Calculated properties

Calculations on a substitutional Ag impurity at the Mg site in MgZnSe$_2$ (#115) (alloy with ordered site occupancies) with r²SCAN+rVV10 with HSE06 band edges (remark: a further charge may be stable; this method missed its lab check) yield a highest thermodynamically stable charge state of 0.00 e and a lowest stable charge state of -1 e. With harmonic transition-state theory on rev-vdW-DF2, we obtain for the surface reaction Hf(HI)(NH)I$_3$_ads → Hf(NH)I$_3$_ads + HI_ads at the Hf/N-terminated (100) surface of HfN (remark: this method missed its lab check on barriers; freeing the products takes more than this barrier; a reactant or product has no intact minimum) a lg(k$_{fwd}$/s⁻¹) at 200 °C of 10.5, a lg(k$_{fwd}$/s⁻¹) at 300 °C of 10.8 and a lg(k$_{fwd}$/s⁻¹) at 400 °C of 11.1. Calculations on rearranged bare-surface C54-TiSi$_2$(001) with 11.5 S atoms per nm² adsorbed (1.57 nm² surface cell) with r²SCAN+rVV10 (remark: a rebuilt layer, which a real surface needn't reach) yield a mean Bader charge before modification of surface Ti bonded to 3 S of the added atoms of 1.25 e, a mean atoms-in-molecules (AIM) Bader charge after the modification for surface Ti having 3 added S in its coordination shell of 1.44 e, a ⟨d⟩ before modification (intact back bonds to Si and Ti, surface Ti receiving 3 added S) of 2.630 Å and an average bond length d$_{avg}$ of unbroken back bonds to Si and Ti (modified surface, surface Ti bonded to 3 added S) of 2.721 Å. With PBEsol, we obtain for a random distribution of Re on the Al sublattice of Al$_3$Sc (#221) (Al-site fraction 16%, overall site fraction 12.0/100) a N(E$_F$) of 0.45 states/(eV atom). With HSE06 on r²SCAN geometries, we obtain for an H atom (neighbours Zn at 1.58 Å (which has 2 O), Ga at 1.85 Å (4 O); nearest O at 2.48 and 2.56 Å) at an O vacancy with one H 2.4 Å away (charge 0; as H on metal; the missing O was bonded to 1 Ga and 3 Zn; the metals nearest to the vacant site are Ga at 1.7 Å, Zn at 2.1 Å, Zn at 2.1 Å, Zn at 2.5 Å and Ga at 3.2 Å) in a-Ga-Zn-O (cation ratio Ga:Zn = 1:5) (remark: not checked against measurements; a learned potential made the glass; this form is never the stable one in HSE06) a ¹H isotropic hyperfine coupling constant of 39.1 MHz, a principal ¹H hyperfine coupling constant of least magnitude of 36.8 MHz, a principal ¹H hyperfine coupling constant of intermediate magnitude of 38.3 MHz and a principal ¹H hyperfine coupling constant of greatest magnitude of 42.3 MHz. With DD-PBE0 on HSE06 geometries, we obtain for Cu on La's site in hexagonal La2O3 (P-3m1) (charge -1, spin 1/2, about Cs symmetry, nucleus: La with 7 O at 2.36 to 2.82 Å, 4.03 Å from the atom with the most spin, mean of 2 alike) a ∫(ρ↑ − ρ↓) dV over the atom's Voronoi cell of 0.003 electrons. Calculations on an O vacancy near the interface of Hf$_{0.5}$Zr$_{0.5}$O$_2$/SiO$_2$ on Si(001) (2.1 Å into the amorphous SiO2 from interface 2, the first interface of SiO2 with Hf0.5Zr0.5O2, at a site bonded to 2 Si, Fermi level at the VBM of Si, against O2 molecules) with HISS (remark: one site in one model; includes a wider rearrangement of the stack; not converged with the cell's size; not checked against measurements) yield a ΔE$_f$, charge state +1 of 5.88 eV. Calculations on the band of the antisymmetric deformation of SiH3 bonded to Si (2 modes per cell) at the reacting site after the step SiH4(g) → SiH3* + H* (at the two atoms of one dimer (bare Si and bare Si)) on clean Si0.75Ge0.25(001)-2×1 (2.4 nm² cell) with PBEsol (remark: not checked against measurements; the product may have lower forms) yield an infrared band strength per cell for out-of-plane polarisation of 2.8 km/mol. Calculations on N at an interstitial site adjacent to a substitutional Ti impurity at the Hf site in m-HfO$_2$ (net magnetization 0 μB (q = +1), 1 μB (q = 0), metastable geometry for q = +1) with HSE06 (remark: one charge is never the lowest (negative U); such values missed their lab check) yield a PL band width W(0 K) for electron capture by the +1 state of 0.58 eV. With PBEsol, we obtain for polar orthorhombic (Pca21) Hf0.75Zr0.25O2 with Sc on 12.5% of the cation sites and compensating vacancies on 3.12% of the O sites (stress-free, one quasi-random Hf21Zr7Sc4O62 cell) (remark: not checked against measurements) a ⟨ε$_∞$⟩ of 5.14. Calculations on the recoil ejection of O from the surface of hydroxylated anatase TiO2(001), with 4.7 terminal OH per nm² (single recoil event of 10.4 eV, O knocked outward at 0° to the surface normal, starting 1.62 Å below the highest atom, 2 O-Ti bonds to the substrate, 1.28 nm² supercell at 0 K) with r²SCAN molecular dynamics yield a height of the O atom above its initial position at 4.92 fs of 0.54 Å, a height of the O atom above its initial position at 10.56 fs of 1.07 Å, a height of the O atom above its initial position at 16.55 fs of 1.51 Å, a height of the O atom above its initial position at 25.43 fs of 2.00 Å, a height of the O atom above its initial position at 37.43 fs of 2.51 Å and a height of the O atom above its initial position at 52.43 fs of 3.00 Å. With harmonic transition-state theory on optB88-vdW//rev-vdW-DF2, we obtain for the reaction AlH2(EtCp)* → AlH(EtCp)* + H* on Al-terminated Ni2Al3(10-11) (remark: the same calculation in rev-vdW-DF2 missed its lab check on barriers) a log10 of the reverse reaction rate per site in s⁻¹ at unit coverages and 300 °C of 9.9 and a log10 of the reactive sticking coefficient at 300 °C of 0.0. With HSE06, we obtain for a substitutional Ca impurity at the Ga site adjacent to a substitutional Ca impurity at the Ga site in hexagonal GaN (charge -1, spin 1/2, about Cs symmetry, nucleus: Ga with 4 N at 1.94 to 1.96 Å, 3.36 Å from the atom with the most spin) an e²qQ/h for ⁶⁹Ga of 4.10 MHz, an EFG asymmetry parameter η of 0.22, a ∫(ρ↑ − ρ↓) dV over the atom's Voronoi cell of -0.002 electrons, a l = 0 projected spin population in the atom's PAW sphere of -0.001 electrons and a p-projected spin magnetization within the atom's PAW sphere of -0.001 electrons. Calculations on an H atom (neighbours Ga at 1.64 Å (which has 3 O), Zn at 1.83 Å (3 O); nearest O at 2.80 and 2.80 Å) at an O vacancy holding one H (charge +1; as H on metal; the missing O was bonded to 1 In, 1 Ga and 2 Zn; nearest metals Ga at 1.8 Å, Zn at 2.0 Å, In at 2.5 Å, Zn at 2.6 Å and Ga at 3.2 Å) in In-Ga-Zn oxide (amorphous, 1:1:4 metal atomic ratio) with r²SCAN (remark: such values missed their lab check, which had only other elements; a learned potential made the glass) yield an electric quadrupole coupling constant C_Q of the ²H nucleus of 0.060 MHz and an EFG asymmetry parameter η of 0.42. With r²SCAN+rVV10//rev-vdW-DF2, we obtain for Rh(C2H4)2Cp adsorbed on Rh(211) precovered with 7.9 NH per nm² (surface cell area 1.78 nm²) (remark: the same calculation in rev-vdW-DF2 missed its lab check on clean surfaces; the slab's lower magnetic state isn't used; it binds differently on the clean surface) a change in E$_{ads}$ with respect to the pristine surface (positive = less strongly bound) of 2.42 eV. Calculations on inward diffusion of P at the Si-terminated NbSi2(10-12) surface (1.0 P atoms/nm², from its most stable site on the surface to that up to 2.15 Å deep) with RPBE + harmonic transition-state theory on rescaled rev-vdW-DF2 geometries and vibrations (remark: not checked against measurements; the saddle leads to a state with a displaced host atom) yield a log₁₀[k(200 °C)/s⁻¹] of -26.4, a log₁₀[k(300 °C)/s⁻¹] of -19.6 and a log₁₀[k(400 °C)/s⁻¹] of -14.8. Calculations on a Zn atom (bonded to 4 O at 1.95 to 2.07 Å) in a-In-Zn-O (cation ratio In:Zn = 1:2) (quenched sample no. 4, free of defects) with LAK on r²SCAN geometries (remark: such values missed their lab check; a learned potential made the glass) yield an electric quadrupole interaction constant C_Q(⁶⁷Zn) of -24.9 MHz. Calculations on a substitutional Mg impurity at the B site adjacent to a substitutional C impurity at the N site in BN (#216) (charge 0, C3v symmetry, atom: the defect's C, with 3 B and 1 Mg as neighbours) with r²SCAN yield an on-site force constant along the stiffest axis (all other atoms fixed) of 38.8 eV/Å², a self-force constant along the middle principal axis with the rest of the lattice frozen of 37.3 eV/Å² and a self-force constant along the softest principal axis with the rest of the lattice frozen of 34.8 eV/Å². With r²SCAN, we obtain for an O atom (bonded to 1 In and 2 Ga; 3.33 Å from the defect) at an O vacancy holding one H (charge -1; as H on metal; the missing O was bonded to 3 In and 1 Ga; nearest metals Ga at 1.6 Å, In at 1.8 Å, In at 2.3 Å, In at 2.7 Å and In at 3.4 Å) in In-Ga-Zn oxide (amorphous, 3:1:1 metal atomic ratio) (remark: such values missed their lab check; a learned potential made the glass; metals trap two of the electrons, and in HSE06 such forms are almost never as stable as charge +1) a nuclear quadrupole coupling constant C_Q of ¹⁷O of 5.46 MHz and an EFG asymmetry parameter η of 0.38. With rev-vdW-DF2//r²SCAN+rVV10, we obtain for the etch step (*Si)SnF3 → *SiF + SnF2(g) (SnF2 leaving; once the site has reacted with 2 F2; Sn in place of the reacting Si atom) on Si(100)-(2×1), with one F on each dimer atom (1.18 nm² cell) (remark: r2SCAN+rVV10 missed its lab check on desorption; may include the relief of strain in an etched pit) a reaction energy ΔE with the products at infinite separation of -0.13 eV and a desorption energy E$_{des}$ of the volatile product of 0.89 eV. Calculations on an O atom (bonded to 1 In and 2 Ga; 2.92 Å from the defect) at interstitial H (charge -1; as a hydroxyl; nearest metals Ga at 2.4 Å, Ga at 2.6 Å, In at 2.6 Å, Ga at 2.7 Å and In at 3.0 Å) in a-In-Ga-O (cation ratio In:Ga = 1:2) with LAK on r²SCAN geometries (remark: such values missed their lab check; a learned potential made the glass; metals trap two of the electrons, and in HSE06 such forms are almost never as stable as charge +1) yield a nuclear quadrupole coupling constant C_Q of ¹⁷O of 4.47 MHz. Calculations on the etch step (*Ge)2(*GeH)Ge(SH) + HF(g) + HF(g) → (*Ge)2GeF(SH) + *GeH2 + HF(g) (HF breaking the Ge-Ge dimer bond, with a second HF as the proton's relay) on Ge(100)-(2×1) bearing one H and one SH per dimer, with the SH groups lined up along one side of the row (starting bond lengths at the Ge site: S 2.26, Ge 2.45, Ge 2.46, Ge 2.50 Å, 1.28 nm² cell) with transition-state theory on HSE06-D3(BJ)//r²SCAN+rVV10 (remark: r2SCAN+rVV10 missed its lab check on barriers; the relay never takes the proton) yield a log10 of the unimolecular rate constant in s⁻¹ at 25 °C, adsorbed state to transition state of -14.9, a log10 of the unimolecular rate constant in s⁻¹ at 250 °C, adsorbed state to transition state of -2.7 and a log10 of the unimolecular rate constant in s⁻¹ at 600 °C, adsorbed state to transition state of 3.7. With HSE06, we obtain for Ta at an interstitial site in zircon-type ZrSiO$_4$ (in the most stable geometry along its diffusion pathway) (remark: the supercell may bias an open shell's anisotropy; not checked against measurements) a lowest principal value of the force dipole tensor at defect charge q = +2, Fermi level at the top of the valence band (positive when it dilates the crystal) of 14.6 eV, an elastic dipole P$_{mid}$ (intermediate eigenvalue, positive for outward expansion of the crystal), charge +2, E$_F$ = VBM of 16.4 eV and a P$_{max}$(q = +2, E$_F$ = E$_{VBM}$), largest eigenvalue of the elastic dipole tensor (positive = expansion) of 32.4 eV. With PBEsol ΔSCF on r²SCAN geometries, we obtain for an N atom (bonded to 5 Ti at 2.05 to 2.12 Å; 2.2 Å from the defect's centre; 4.3 Å into the electrode from the electrode's other outer plane) at a Ti vacancy (4.3 Å into the electrode from the electrode's outer plane) in a stack of TiN(001)/m-ZrO$_2$(010)/TiN(001) stack with 5.5 extra O atoms per nm² (remark: atoms' shifts narrowly missed their lab check; one small model of the interface) a N 1s core-level shift (CLS) referenced to the same atom in the defect-free cell of -0.60 eV, a N 1s binding-energy shift excluding final-state screening, vs. the same atom with no defect of -0.55 eV and a final-state component of the N 1s CLS vs. the same atom in the defect-free cell of -0.05 eV. Calculations on a Ga atom (bonded to 4 O at 1.92 to 2.09 Å and 1 Zn at 2.56 Å; 1.6 Å from the defect's centre; 5.4 Å into the amorphous InGa3Zn2O8 from the interface) at an O vacancy (charge 0; 6.5 Å into the amorphous InGa3Zn2O8 from the interface) in a stack of a-Al$_2$O$_3$-coated a-InGa$_3$Zn$_2$O$_8$ with r²SCAN ΔSCF on HSE06 geometries (remark: atoms' shifts narrowly missed their lab check; one small model of the interface) yield a Ga 2p core-level shift (CLS) referenced to the same atom in the defect-free cell of -0.48 eV. Calculations on a random distribution of Cu on the W sublattice of W (#229) (c = 6.0/100 per lattice site, no phonons, direction-averaged) with PBEsol + Kubo-Greenwood (remark: spin-orbit coupling, which is left out, would probably raise it) yield a ρ$_0$ of 39.3 μΩ-cm and a concentration-normalised residual resistivity of the defects of 6.5 μΩ cm per % of sites. Calculations on a substitutional Li impurity at the In site in ZB InP (charge -2, Td symmetry, local vibrational mode: the highest of 3, 3-fold degenerate) with PBEsol at r²SCAN's lattice yield a harmonic vibrational frequency (64-site supercell, single k-point) of 416 cm⁻¹. Calculations on an O atom (bonded to 2 In and 2 Zn; to 2 In and 1 Zn without the defect; 3.11 Å from the defect) at an O vacancy holding one H (charge +1; as H on metal; the missing O was bonded to 2 In and 2 Zn; nearest metals In at 1.9 Å, Zn at 2.0 Å, Zn at 2.4 Å, In at 2.6 Å and Ga at 3.5 Å) in amorphous In-Ga-Zn oxide (In:Ga:Zn = 5:1:3) with r²SCAN (remark: such values missed their lab check; a learned potential made the glass; the sign means little, as η is near 1) yield a nuclear quadrupole coupling constant C_Q of ¹⁷O of -2.64 MHz and an EFG asymmetry parameter η of 0.93. With r²SCAN+rVV10, we obtain for a free-standing (210) film of 8 cation layers cut from antipolar orthorhombic (Pbca) ZrO2 (indexed on a 10.1 × 5.3 × 5.1 Å cell, with 6 H2O taken up on each face per 74 Å² cell) (remark: not checked against measurements) an average bond length of surface OH bridging 3 metal atoms of 2.28 Å, a mean Bader charge of surface μ_3-OH of -0.70 e, a mean surface M–(μ_1-H$_2$O) distance of 2.23 Å and an average Bader charge per surface H$_2$O with 1 cation neighbor of -0.01 e. Calculations on the I adatom on Cp-covered Ir(111) (1.9 Cp nm⁻²) (surface cell area 1.61 nm²) with r²SCAN+rVV10//rev-vdW-DF2 (remark: the same calculation in rev-vdW-DF2 missed its lab check on clean surfaces; the layer has a lower arrangement that the search missed; the clean surface's cell may differ in width) yield a change in E$_{ads}$ with respect to the pristine surface (positive = less strongly bound) of 0.18 eV. Calculations on the reaction Ru(EtCp)(dmpd)* → Ru(CH3C(CH2)CHC(CH2)CH2)(EtCp)* + H* on Ru(10-15) precovered with 5.9 CO per nm² (1.69 nm² cell, dmpd: 2,4-dimethylpentadienyl) with rev-vdW-DF2 yield a transition-state C–H bond length for the bond being broken of 1.48 Å, a transition-state imaginary-mode wavenumber with immobile slab atoms, sign dropped of 671 cm⁻¹, a net charge on the adsorbate at the saddle point (Bader partitioning) of -0.05 e and an E$_{ZPE}$(TS) − E$_{ZPE}$(IS) of -0.08 eV. Calculations on the reactant complex of the gas-phase ligand exchange W((CH3)3CN)2(N(CH3)2)2 + BH3 → WH((CH3)3CN)2(N(CH3)2) + BH2N(CH3)2 (spin multiplicity 1) with r²SCAN-D4//ωB97X-D3(BJ) (remark: not checked against measurements) yield a relative enthalpy ΔH at 298 K (isolated reactants taken as zero) of -171.7 kJ/mol.